Computed values

| crystal | space group | case | method | result |
|---|---|---|---|---|
| Pt3TeS2Se3 | - | 2D slab | DFT-HSE06 | calculated VBM–CBM gap 2.01 eV |
| Mg3H2Cl4 | I4/mmm, #139 | - | MACE-MPA-0 (machine-learned potential) | softest optical mode frequency at q = 0 (negative if unstable) 50.28 cm^-1 |